Simulation summary

According to GGA-PBEsol, PbSnGe₂P₂As₂ [Cm] (1 + 1 superlattice) has a mean bond length at the Sn site for 5-fold coordination of 2.709 Å and a mean bond length at the Pb site for 5-fold coordination of 2.877 Å.